Simulation summary

Y₆MoO₁₂ (R3̄) by r2SCAN+D3(BJ) -> mean electronic relative permittivity 4.457, long-wavelength refractive index (mean over directions) 2.111, birefringence (extraordinary less ordinary index) -0.057
Sc₂GaN₃ (I4/mmm), (001) plane strained biaxially by +2%, remaining dimensions unchanged by HSE06 -> calculated smallest direct gap 1.641 eV, energy relative to the unstrained cell 12.00 meV/atom, mean in-plane stress, positive in tension 8.601 GPa
ordered InAs₀.₈₇₅Sb₀.₁₂₅ (P4̄m2) by PET-OMat-S+D3(BJ) (machine-learned potential) -> volume 29.4 Å³/atom
Mg₃STe₂ (Imm2) by PET-MAD-S 1.6 (machine-learned potential) -> volume 29.5 Å³/atom
Hf₃TaNi₂ (Fmm2) by HSE06 -> calculated band gap 0.00 eV
CuHg2AlSe2S2 (Fmm2) by PET-OMAD-S (machine-learned potential) -> transverse speed of sound in a polycrystal 1.769 km/s, elastic Debye temperature 208.3 K
RhPt₃ (Pmmm) by PET-OMAD-S (machine-learned potential) -> volume 14.6 Å³/atom
ScCuPb (F4̄3m), at the lattice parameters of ScAuPb by LDA -> calculated band gap 0.00 eV
ordered Hf₀.₂₅Zr₀.₇₅GaSb (I4mm) by r2SCAN+rVV10 -> calculated band gap 0.00 eV
B3PAsSb (P3m1) by PBEsol -> formation energy 0.07 eV/atom
Sb₂GeS (I4̄2d) by r2SCAN -> formation energy 0.33 eV/atom
HfNb₂N₃ (P6̄m2) by HSE12s -> volume 10.7 Å³/atom